Calculated properties

1. CsLaCdBr6 (P-31c): r2SCAN+rVV10 electron density of states mass 1.2 m_e, effective density of conduction states at 300 K 3.3e+19 per cm³, distance to the next conduction band 0.00 eV, hole mass 10 m_e, hole density of states mass 10 m_e, effective density of valence states at 300 K 8.1e+20 per cm³
2. C2 Ge1 Hf4 P1 (P-6m2, No. 187): DFT-r2SCAN elastic constant (C11) 321 GPa, elastic constant (C12) 85.8 GPa, elastic constant (C13) 110 GPa, elastic constant (C33) 333 GPa, elastic constant (C44) 133 GPa